Simulation summary

- the gas-phase dissociative electron attachment e⁻ + Ge(NH2)(dmamp) → Ge(NH2)⁻ + dmamp, dmamp: 1-dimethylamino-2-methyl-2-propoxo: B2GP-PLYP-D3(BJ)//ωB97X-D3(BJ) (remark: not checked against measurements) thermochemical threshold energy at 0 K 4.17 eV
- gas-phase dissociative ionization e⁻ + BMe2(NiPr2) → BMe2⁺ + NiPr2 + 2 e⁻: B2GP-PLYP-D3(BJ)//ωB97X-D3(BJ) (remark: not checked against measurements) thermochemical threshold energy at 0 K 11.05 eV
- gas-phase ion-pair process e⁻ + Cr(CO)4(PF3) → Cr(CO)4⁺ + PF3⁻ + e⁻: r2SCAN-D4//ωB97X-D3(BJ) (remark: not checked against measurements; a ground state's spin is unsure) thermochemical threshold energy at 0 K 9.52 eV
- gas-phase dissociative electron attachment e⁻ + Sn(OH)(iPr-amd) → Sn(OH) + iPr-amd⁻, iPr-amd: N,N'-diisopropylacetamidinato: r2SCAN-D4//ωB97X-D3(BJ) (remark: not checked against measurements) thermochemical threshold energy at 0 K 1.66 eV
- gas-phase dissociative ionization e⁻ + Pt(CO)3(NMe3) → Pt(CO)3 + NMe3⁺ + 2 e⁻: ωB97M-V//ωB97X-D3(BJ) (remark: not checked against measurements) thermochemical threshold energy at 0 K 8.11 eV
- the gas-phase dissociative ionization e⁻ + As(NH2)(OtBu)2 → As(NH2)(OtBu)⁺ + OtBu + 2 e⁻: r2SCAN-D4//ωB97X-D3(BJ) (remark: not checked against measurements) thermochemical threshold energy at 0 K 9.37 eV
- gas-phase dissociative electron attachment e⁻ + Ga(SiMe3)Cl2 → Ga(SiMe3)Cl + Cl⁻: CCSD(T)//ωB97X-D3(BJ) (remark: not checked against measurements) thermochemical threshold energy at 0 K 0.83 eV
- gas-phase dissociative electron attachment e⁻ + LaH(NMe2)2 → La(NMe2)2 + H⁻: PBE0-D3(BJ)//ωB97X-D3(BJ) (remark: not checked against measurements) thermochemical threshold energy at 0 K 2.19 eV
- gas-phase dissociative electron attachment e⁻ + Co(CO)(NO)(thf) → Co(NO)(thf)⁻ (as loosely held pieces) + CO, thf: tetrahydrofuran: ωB97M-V//ωB97X-D3(BJ) (remark: not checked against measurements; spin-contaminated) thermochemical threshold energy at 0 K 1.02 eV
- gas-phase dissociative ionization e⁻ + Ti(OMe)4(SMe2) → Ti(OMe)4 + Me2S⁺ + 2 e⁻: ωB97M-V//ωB97X-D3(BJ) (remark: not checked against measurements) thermochemical threshold energy at 0 K 8.88 eV
- the gas-phase ion-pair formation e⁻ + Ru(allyl)(CO)2 → Ru(CO)2⁺ + allyl⁻ + e⁻: CCSD(T)//ωB97X-D3(BJ) (remark: not checked against measurements) thermochemical threshold energy at 0 K 10.28 eV
- gas-phase dissociative ionization e⁻ + Mo(vtms)(CO)4 → Mo(CO)4 + SiMe3(vinyl)⁺ + 2 e⁻, vtms: vinyltrimethylsilane: B2GP-PLYP-D3(BJ)//ωB97X-D3(BJ) (remark: not checked against measurements; a structure keeps a stray imaginary mode) thermochemical threshold energy at 0 K 10.95 eV
- formation of the CO⁺/Cr(CO)4(PH3)⁻ ion pair in electron collisions with free Cr(CO)5(PH3) molecules: ωB97M-V//ωB97X-D3(BJ) (remark: not checked against measurements) thermochemical threshold energy at 0 K 14.38 eV
- the gas-phase dissociative electron attachment e⁻ + AlMe3(AsH3) → AlMe2(AsH3)⁻ (as loosely held pieces) + CH3: r2SCAN-D4//ωB97X-D3(BJ) (remark: not checked against measurements; another form is lower in this method) thermochemical threshold energy at 0 K 2.70 eV
- gas-phase dissociative ionization e⁻ + Mg(NEtMe)2 → Mg(NEtMe)⁺ (rearranged) + NEtMe + 2 e⁻: ωB97M-V//ωB97X-D3(BJ) (remark: not checked against measurements) thermochemical threshold energy at 0 K 9.57 eV
- gas-phase dissociative electron attachment e⁻ + CoCp(C4H6) → Co(C4H6)⁻ + Cp, ligand: butadiene: PBE0-D3(BJ)//ωB97X-D3(BJ) (remark: not checked against measurements; the double hybrid and the other functionals disagree; a ground state's spin is unsure) thermochemical threshold energy at 0 K 3.20 eV